* Cr (110) on a LiTaO3 (10−10) substrate: r2SCAN+rVV10 spacing 1.53 Å
* Ta(110) on V-ended V2AlC(0001) (211 MAX structure): r2SCAN+rVV10 spacing 2.30 Å
* Co (0001) on a LaInO3 (001) substrate: r2SCAN+rVV10 spacing 1.42 Å
* Mo (110) on an InTaO4 (−111) substrate: r2SCAN+rVV10 spacing 1.31 Å
* Ta (110) on a LiYF4 (101) substrate: r2SCAN+rVV10 spacing 2.18 Å
* Na (110) on a rock salt-structured TaN (110) substrate: r2SCAN+rVV10 spacing 1.83 Å
* Au (111) on a Ti-terminated Ti2AlN (0001) substrate: r2SCAN+rVV10 spacing 2.15 Å
* Co (0001) on a VB (111) substrate: r2SCAN+rVV10 spacing 1.60 Å